Simulation summary

crystal & system & functional & remark & result \\
\hline
Si (Fd-3m) with Al on 1.85% of the Si sites (9.2×10²⁰ cm⁻³) & periodic array of neutral dopants, at the undoped r2SCAN lattice & r2SCAN & not checked against measurements & calculated energy gap change attributable purely to doping-induced lattice strain 0.009 eV \\
hydrogenated amorphous silicon, with 10% H (modelled as H12Si108) & reaction Si-Si + H2 → Si-H + H-Si of one molecule with one Si-Si bond, at one 2.34 Å bond picked for a low transition state, with the attacked Si bonded to 4 Si, and the leaving Si to 4 Si at angles of 93°, 104° and 139° to the bond & transition-state theory on r²SCAN+rVV10 & not checked against measurements; a learned potential made the glass; other bonds change too; some cells of the glass have a lower form; the highest of 3 saddles; rough, as the saddle's unstable mode wasn't resolved; no tunnelling or back reaction & log10 of the reaction rate per bond in s⁻¹ at 400 °C, in equilibrium with the gas at 1 bar 0.3; log10 of the reaction rate per bond in s⁻¹ at 900 °C, in equilibrium with the gas at 1 bar 3.1 \\
β-Si3N4 & O_i center, direction-averaged value for charge-neutral defects & HSE06 (partly with r²SCAN force constants) + T-matrix and Boltzmann transport & the same calculation in r2SCAN missed its lab check; this method makes the pure crystal's conductivity far too high & phonon thermal conductivity at 300 K and a defect density of 1 × 10¹⁷ cm⁻³ 204 W/m·K; lattice component of the thermal conductivity at 300 K with 1 × 10¹⁸ defects per cm³ 203 W/m·K; kL (300 K, defect conc. 1e19 cm⁻³) 189 W/m·K; phononic thermal conductivity at 300 K with 1 × 10²⁰ defects per cubic centimeter 134 W/m·K; κL at 300 K with 1 × 10²¹ defects/cm³ 66.5 W/m·K \\
the reaction cyclo[CH2CH2CH2CH2CH2]* → cyclo[CH2CH2CH2CH2CH]* + H* on Al/Sc-terminated Al3Sc(111) & - & harmonic transition-state theory on RPBE//rev-vdW-DF2 & - & log10 of the reverse rate constant in s⁻¹ at 300 °C, per site at unit coverages 5.2; log10 of the reactive uptake coefficient per gas-surface collision at T = 300 °C -16.7 \\
pristine Ta(110) & ordered monolayer of the thiol C12H26S (R-SH → RS* + ½ H2, R = dodecyl), 3.72 molecules per square nanometre, with 2 in the computational cell & rev-vdW-DF2 & this kind of calculation missed its lab check; such tilts were far too large & mean polar angle of the tail axes w.r.t. the surface normal 48 degrees \\
the reaction NH2NH* → NHNH* + H* on Ru(0001) & - & rev-vdW-DF2 & - & TS N···H distance (bond cleavage) 1.52 Å; rigid-slab imaginary frequency at the first-order saddle point, given as a positive number 1306 cm⁻¹; q_Bader(ads) at the TS -0.45 e; ZPE(TS) − ZPE(reactant state) -0.28 eV \\
the reaction N(CH3)2* + H2O* → HN(CH3)2* + OH* on Mo(111) & - & harmonic transition-state theory on optB88-vdW//rev-vdW-DF2 & the same calculation in rev-vdW-DF2 missed its lab check on barriers & log10 k_fwd (s⁻¹ per site, unit coverages) at 200 °C 9.6; log10 k_fwd (s⁻¹ per site, unit coverages) at 300 °C 9.9; log10 k_fwd (s⁻¹ per site, unit coverages) at 400 °C 10.2; log10 of the reverse rate constant in s⁻¹ at 300 °C, per site at unit coverages 6.3 \\
SiH(NMe2)3 adsorbed on a free sheet of graphene & 0.77 intact molecules per nm² & r²SCAN+rVV10 & - & substrate deformation energy E_def,sub 0.00 eV; distortion energy of the adsorbate, E_dist,ads 0.01 eV; adsorbate-surface interaction energy relative to the deformed fragments -0.57 eV; nonlocal vdW term of the adsorption energy -0.41 eV \\
sapphire (Al2O3) & W_i center & G0W0 from r²SCAN + r²SCAN relaxation energies & a lower state may be missing; spin-orbit coupling matters here, and is left out; less sure for a partly filled d or f shell; the host's gap may be too narrow; not converged with the cell's size; not checked against measurements & trap level Et − Ev (+/0) 7.04 eV; trap level Et − Ev (0/2-) 8.12 eV \\
single Cl-for-O substitution in an amorphous oxide with cation composition In:Ga:Zn = 2:1:1 & charge -1, as a chloride ion, with two electrons trapped near it, with Cl bonded to Ga at 2.33 Å, Zn at 2.34 Å, Ga at 2.50 Å & r2SCAN & a learned potential made the glass & largest harmonic vibrational wavenumber with only the defect atoms free to move 280 cm⁻¹; net charge on that Cl (Bader partitioning) -0.63 e \\
amorphous indium zinc oxide with an atomic In:Zn ratio of 1:2 & Zn atom (bonded to 4 O; 3.68 Å from the defect) at interstitial H (charge -1; as a hydroxyl; nearest metals Zn at 2.3 Å, Zn at 2.4 Å, Zn at 2.5 Å, In at 2.8 Å and Zn at 3.0 Å) & r2SCAN & such values missed their lab check; a learned potential made the glass; metals trap two of the electrons, and in HSE06 such forms are almost never as stable as charge +1 & ⁶⁷Zn quadrupolar coupling constant C_Q 28.3 MHz; asymmetry parameter of the nuclear quadrupole interaction 0.14 \\
monoclinic HfO2 & Bi_Hf center, spin magnetic moments of 0 and 1 μB in charge states +1 and 0, respectively & r2SCAN & one charge is never the lowest (negative U); such values missed their lab check & Franck–Condon shift dFC in charge state +1, from the geometry of charge state 0 0.91 eV; SHR in charge state +1, from the geometry of charge state 0 16; 1D effective phonon energy ħΩ, charge +1, +1/0 CCD 51 meV; Franck–Condon shift dFC in charge state 0, from the geometry of charge state +1 1.02 eV; SHR in charge state 0, from the geometry of charge state +1 18; 1D effective phonon energy ħΩ, charge 0, +1/0 CCD 50 meV \\
the reaction HMe-amd* → Me-amd* + H* on Ir(111) & HMe-amd: N,N'-dimethylacetamidine, Me-amd: N,N'-dimethylacetamidinate & harmonic transition-state theory on optB88-vdW//rev-vdW-DF2 & the same calculation in rev-vdW-DF2 missed its lab check on barriers & log10 of the forward rate constant in s⁻¹ at 200 °C 9.2; log10 of the forward rate constant in s⁻¹ at 300 °C 10.1; log10 of the forward rate constant in s⁻¹ at 400 °C 10.7; log10 of the reverse rate constant in s⁻¹ at 300 °C, per site at unit coverages 5.6; log10 of the reactive uptake coefficient per gas-surface collision at T = 300 °C 0.0 \\
amorphous SiO2 with 4.1 OH per nm² & reaction [C4H10O2Si]H* + Ru(EtCp)2 → [C4H10O2Si]Ru(EtCp)* + EtCpH (Ru(EtCp)2 = bis(ethylcyclopentadienyl)ruthenium) at a full inhibitor layer of butyltrihydroxysilane (bound by Si(nBu)(OH)3 + H* → SiC4H11O2* + H2O; 2.8 per nm²), 1.45 nm² cell, gas at 10 Pa & transition-state theory on r²SCAN+rVV10 & not checked against measurements; one patch of a glass that a learned potential made; the slab has a lower form; with estimated vibrations & 250 °C desorption rate constant of the gaseous product, as log10(k/s⁻¹) 3.5; log10 of the reaction probability per impingement at T = 250 °C -20.1 \\
the gas-phase reaction HfI4 + cyclo[NHSiH2NHSiH2] → Hf(cyclo[NSiH2NHSiH2])I3 + HI & second reactant: a molecular model of a silazane ring of two Si; surface modeled: silicon nitride & ωB97M-V//ωB97X-D3(BJ) & not checked against measurements; a structure keeps a stray imaginary mode & enthalpy change from reactants to products at 298 K 18.7 kJ mol⁻¹; Gibbs free energy of reaction at 100 °C and 1 bar 16.9 kJ mol⁻¹; Gibbs free energy of reaction at 200 °C and 1 bar 16.7 kJ mol⁻¹; Gibbs free energy of reaction at 300 °C and 1 bar 16.5 kJ mol⁻¹; Gibbs free energy of reaction at 400 °C and 1 bar 16.3 kJ mol⁻¹ \\
AlN, layered hexagonal, buckling suppressed by constraint, Sc dopant on 8.33% of cation sites & epitaxial constraint: wurtzite-phase (0001), biaxial strain 0%, single quasirandom configuration, Al44Sc4N48 & r2SCAN & not checked against measurements & lattice parameter a 3.145 Å; unit-cell parameter c 4.432 Å \\